When trimethylamine adsorbed on amorphous SiO2 with a methylated surface, used as a model of SiOCH, having 2.8 Si-CH3 and 1.4 OH per square nanometer (1.45 nm² cell) is calculated with transition-state theory on ωB97M-V//r2SCAN+rVV10 (remark: not checked against measurements; one patch of a glass that a learned potential made; the slab may have a lower form), the Arrhenius activation energy of molecular desorption (250 °C) is 0.66 eV, the log10 of the rate constant of molecular desorption in s⁻¹ (150 °C) is 8.3, the log10 of the rate constant of molecular desorption in s⁻¹ (250 °C) is 9.8, the log10 of the rate constant of molecular desorption in s⁻¹ (350 °C) is 10.8 and the log10 of the rate constant of molecular desorption in s⁻¹ (450 °C) is 11.5.
We ran DD-PBE0 on HSE06 geometries on an interstitial F atom complexed with N substituting for O in monoclinic hafnium dioxide in P2_1/c (charge -1, spin 1/2, on the O site with 3 Hf at a mean 2.08 Å, about C1 symmetry, nucleus: O with 3 Hf at 2.04 to 2.09 Å, 2.44 Å from the atom with the most spin) (remark: this charge is never the stable one) and found that its isotropic ¹⁷O hyperfine coupling a is -32.2 MHz, its axial ¹⁷O hyperfine coupling b (A∥ = a + 2b) is -11.8 MHz, its quadrupole coupling eQVzz/h of ¹⁷O is 0.77 MHz and its net spin on the atom (in its Voronoi cell) is 0.069 electrons.
We ran r2SCAN meta-GGA on a Zn atom (bonded to 3 O and 1 H; to 4 O without the defect; 1.89 Å from the defect) at an O vacancy holding two H (charge 0; as two H on metals; the missing O was bonded to 2 Ga and 2 Zn; nearest metals Ga at 1.8 Å, Zn at 2.1 Å, Ga at 2.7 Å, Zn at 2.7 Å and Zn at 3.6 Å) in a-InGaZnO4 at a low density of 5.24 g/cm³ (remark: not checked against measurements; a learned potential made the glass; includes a lasting rearrangement of the glass; with the core hole its sign may differ) and found that its initial-state Zn 1s binding-energy shift (relative to its element's mean in the defect-free film) is 0.69 eV and its initial-state Zn 1s binding-energy shift (relative to the same atom without the defect) is 0.02 eV.
We ran r2SCAN+rVV10 on Ni_3 adsorbed on the (2×2) O(hcp)/Ru(0001) surface at 0.25 ML O coverage (lowest form found, unreacted with the surface) (remark: this method missed its lab check; rests on an intact structure that is metastable against reacting with the surface; the slab's magnetism may be an artefact) and found that its binding energy per atom against isolated adatoms (positive if bound) is 0.57 eV, its energy to detach one atom as an isolated adatom is 1.16 eV, its energy per atom relative to the bulk metal is 0.81 eV and its binding energy per atom against free atoms (positive if bound) is 4.03 eV.
We ran ωB97M-V//ωB97X-D3(BJ) on the fragmentation of gaseous Ga(O2CH)3 into Ga(O2CH)2 and O2CH⁻ upon electron capture (remark: not checked against measurements) and found that its thermochemical threshold energy at 0 K is 1.14 eV.
We ran harmonic transition-state theory on RPBE//rev-vdW-DF2 on Mo(CH2CHCH2)(CO)* dissociation into Mo(CH2CHCH2)* and CO* on Mo(111) (remark: the saddle has no imaginary mode on a rigid slab) and found that its log10 of the forward rate constant in s⁻¹ (200 °C) is 12.5, its log10 of the forward rate constant in s⁻¹ (300 °C) is 12.5, its log10 of the forward rate constant in s⁻¹ (400 °C) is 12.6 and its log10 of the backward rate constant in s⁻¹ (300 °C, per site at unit coverages) is 10.1.
When B on Si's site next to a vacancy of N in β-Si3N4 in P63/m (charge -1, spin 1/2, on the N site with 3 Si at a mean 1.73 Å, about Cs symmetry, nucleus: N with 3 Si at 1.73 to 1.74 Å, 4.49 Å from the atom with the most spin, mean of 2 alike) is calculated with HSE06 hybrid DFT (remark: this charge is never the stable one), the isotropic ¹⁴N hyperfine coupling a is 3.01 MHz, the axial ¹⁴N hyperfine coupling b (A∥ = a + 2b) is 0.19 MHz, the quadrupole coupling eQVzz/h of ¹⁴N is -2.35 MHz, the field-gradient asymmetry η is 0.08, the net spin on the atom (in its Voronoi cell) is 0.005 electrons and the net s spin on the atom (in its PAW sphere) is 0.001 electrons.
When a substitutional Zn impurity complexed with a substitutional N impurity in elemental silicon (in its lowest form at each charge) is calculated with HSE06 hybrid DFT, the relaxation volume (charge 0) is -22.1 Å³, the slope of the formation energy with tensile biaxial strain in the (001) plane (charge 0, minimum over orientations) is 128 meV/%, the slope of the formation energy with tensile biaxial strain in the (001) plane (charge 0, maximum over orientations) is 192 meV/%, the slope of the formation energy with tensile strain under uniaxial stress along [110] (charge 0, minimum over orientations) is 49 meV/% and the slope of the formation energy with tensile strain under uniaxial stress along [110] (charge 0, maximum over orientations) is 130 meV/%.